r²SCAN molecular dynamics predicts that the recoil ejection of W from the surface of bare W(110) surface (recoil atom: outermost W, W–W bonds to surface: 10, direction: outward normal, recoil energy: 11.18 eV, cell area: 0.85 nm², temperature: 0 K, trajectories: 1) has a ΔE$_{pot}$ at 159.03 fs of 9.58 eV, a ΔE$_{pot}$ at 207.03 fs of 9.81 eV and a ΔE$_{pot}$ at 261.03 fs of 10.15 eV.
r²SCAN molecular dynamics predicts that the recoil ejection of Cl from the surface of initially bare monoclinic HfO2(-111), then modified (added HCl: 3.1 per nm²) (6.016 eV primary knock-on atom Cl in the topmost position, 1 Cl–Hf bond to the slab, directed along the normal toward vacuum, 1.31 nm² cell, 0 K, one simulation) (remark: the fragment may still share charge with the slab where its flight was stopped) has a ΔE$_{pot}$ at 10.3 fs of 0.75 eV, a ΔE$_{pot}$ at 19.3 fs of 1.55 eV, a ΔE$_{pot}$ at 29.8 fs of 2.28 eV, a ΔE$_{pot}$ at 41.8 fs of 2.81 eV and a ΔE$_{pot}$ at 53.8 fs of 3.18 eV.
r²SCAN molecular dynamics predicts that the recoil ejection of Cl from the surface of H-terminated Si(100)-(2×1) (initially one H per dimer atom) with 0.8 H atoms per nm² replaced by Cl (5.013 eV primary knock-on atom Cl in the topmost position, 1 Cl–Si bond to the slab, directed along the normal toward vacuum, 1.18 nm² cell, 0 K, one simulation) has a ΔE$_{pot}$ at 10.17 fs of 0.86 eV, a ΔE$_{pot}$ at 22.44 fs of 2.00 eV, a ΔE$_{pot}$ at 35.64 fs of 2.87 eV, a ΔE$_{pot}$ at 53.24 fs of 3.63 eV and a ΔE$_{pot}$ at 77.44 fs of 4.00 eV.
r²SCAN molecular dynamics gives the recoil ejection of Cu from the surface of bare Cu(110) (kick along the outward normal to the Cu atom, which has 11 Cu-Cu bonds to the surface and lies 1.14 Å below the highest atom, 0.72 nm² cell at 0 K, one trajectory after a recoil of 5.978 eV) a ΔE$_{pot}$ at 13.75 fs of 0.57 eV, a ΔE$_{pot}$ at 25.12 fs of 1.07 eV, a ΔE$_{pot}$ at 39.34 fs of 1.12 eV, a ΔE$_{pot}$ at 51.33 fs of 1.28 eV, a ΔE$_{pot}$ at 66.21 fs of 1.96 eV and a ΔE$_{pot}$ at 82.55 fs of 2.81 eV.
r²SCAN molecular dynamics predicts that the recoil ejection of H from the surface of α-cristobalite SiO2(101) with 4.9 Si-H per nm² (4.518 eV primary knock-on atom H in the topmost position, 1 H–Si bond to the slab, directed along the normal toward vacuum, 1.63 nm² cell, 0 K, one simulation) has a ΔE$_{pot}$ at 1.93 fs of 1.27 eV, a ΔE$_{pot}$ at 4.42 fs of 2.94 eV, a ΔE$_{pot}$ at 8.16 fs of 3.78 eV and a ΔE$_{pot}$ at 13.55 fs of 4.11 eV.
r²SCAN molecular dynamics gives the recoil ejection of F from the surface of (100) surface of TiN, initially bare, with 22.4 fluorine atoms added per square nanometer (5.929 eV primary knock-on atom F in the topmost position, 1 F–Ti bond to the slab, directed along the normal toward vacuum, 0.71 nm² cell, 0 K, one simulation) a ΔE$_{pot}$ at 7.34 fs of 1.70 eV, a ΔE$_{pot}$ at 16.66 fs of 3.46 eV, a ΔE$_{pot}$ at 29.38 fs of 4.55 eV, a ΔE$_{pot}$ at 42.86 fs of 4.98 eV and a ΔE$_{pot}$ at 59.7 fs of 4.87 eV.
r²SCAN molecular dynamics predicts that one impact of a neutral 15 eV Ar atom on monolayer of MoS2 (incident along the normal, on a line that passes 1.44 Å from S at the top and 1.89 Å from S at the top, slab at 0 K, depths below the host's highest atom, negative above it) (remark: one trajectory, not a mean) has a ΔE$_{pot}$ at 70.3 fs of 9.46 eV, a ΔE$_{pot}$ at 88.2 fs of 7.84 eV, a ΔE$_{pot}$ at 101.4 fs of 5.95 eV, a ΔE$_{pot}$ at 113.9 fs of 5.56 eV, a ΔE$_{pot}$ at 126.2 fs of 5.59 eV and a ΔE$_{pot}$ at 170 fs of 4.39 eV.
r²SCAN molecular dynamics gives the recoil ejection of OH from the surface of β-Si$_3$N$_4$(0001) with surface densities of 6.0 nm⁻² for OH and 6.0 nm⁻² for NH (kick along the outward normal to the group OH as a whole, which has 1 O-Si bond to the surface and whose O is outermost, 1.50 nm² cell at 0 K, one trajectory after a recoil of 7.048 eV) a ΔE$_{pot}$ at 6.14 fs of 1.46 eV, a ΔE$_{pot}$ at 12.84 fs of 3.14 eV, a ΔE$_{pot}$ at 22.07 fs of 4.66 eV, a ΔE$_{pot}$ at 35.57 fs of 5.70 eV and a ΔE$_{pot}$ at 52.07 fs of 6.02 eV.
r²SCAN molecular dynamics gives one impact of a neutral 6.8 eV Xe atom on bare Pt(111) surface (45° off-normal incidence, aimed along a line 1.53 Å from one top-layer Pt atom and 1.54 Å from another, substrate temperature 0 K, depths relative to the highest substrate atom, negative above it) (remark: one trajectory, not a mean) a ΔE$_{pot}$ at 117.6 fs of 2.47 eV, a ΔE$_{pot}$ at 134.5 fs of 1.93 eV, a ΔE$_{pot}$ at 190.3 fs of 1.68 eV, a ΔE$_{pot}$ at 243.3 fs of 1.63 eV, a ΔE$_{pot}$ at 295.6 fs of 1.41 eV and a ΔE$_{pot}$ at 348.1 fs of 0.85 eV.
r²SCAN molecular dynamics gives the recoil ejection of AlF from the surface of fluorinated α-Al2O3(0001), with 5.1 terminal F and 5.1 bridging F per nm² (kick along the outward normal to the group AlF as a whole, which has 2 Al-O and 1 Al-F bonds to the surface and whose Al lies 1.61 Å below the highest atom, 1.37 nm² cell at 0 K, one trajectory after a recoil of 14.15 eV) a ΔE$_{pot}$ at 7.04 fs of 1.80 eV, a ΔE$_{pot}$ at 14.48 fs of 4.87 eV, a ΔE$_{pot}$ at 23.37 fs of 7.97 eV, a ΔE$_{pot}$ at 37.62 fs of 9.89 eV, a ΔE$_{pot}$ at 50.63 fs of 10.59 eV and a ΔE$_{pot}$ at 66.79 fs of 11.05 eV.
r²SCAN molecular dynamics predicts that one impact of a neutral 56 eV Ar atom on (0001) surface of graphite (incident along the normal, aimed at a point 0.1 Å from the highest C atom, on a line that passes 0.10 Å from C at the top and 1.36 Å from C at the top, slab at 0 K, depths below the host's highest atom, negative above it) (remark: the total energy wasn't well conserved; one trajectory, not a mean) has a ΔE$_{pot}$ at 0.8 fs of -0.03 eV, a ΔE$_{pot}$ at 4.7 fs of 0.20 eV, a ΔE$_{pot}$ at 8.7 fs of 2.30 eV, a ΔE$_{pot}$ at 12.9 fs of 11.28 eV, a ΔE$_{pot}$ at 16.7 fs of 24.08 eV and a ΔE$_{pot}$ at 18.7 fs of 24.37 eV.
r²SCAN molecular dynamics gives the recoil ejection of GeH from the surface of Si0.5Ge0.5(100)-(2×1), with one H on each dimer atom (kick along the outward normal to the group GeH as a whole, which has 2 Ge-Ge and 1 Ge-Si bonds to the surface and whose Ge lies 1.45 Å below the highest atom, 1.22 nm² cell at 0 K, one trajectory after a recoil of 8.735 eV) a ΔE$_{pot}$ at 118.23 fs of 6.12 eV, a ΔE$_{pot}$ at 149.83 fs of 6.34 eV and a ΔE$_{pot}$ at 194.9 fs of 6.51 eV.